Calculated properties

[GGA-PBEsol] ScTaInC (P-6m2): formation energy = -0.62 eV/atom
[PET-OMat-S (machine-learned potential)] CoNi3Ge2Si2 (Pm), (001) in-plane biaxial strain of -0.75%: volume = 12.7 Å³/atom
[RPBE] HfIr3 (Pm-3m): density of states within about 0.2 eV of the Fermi level = 0.731 states/eV per atom, mean Fermi velocity = 4.709 10⁵ m/s
[r²SCAN] FeNbSe4 (Cm), (100) in-plane biaxial strain of -0.5%: calculated band gap = 0.00 eV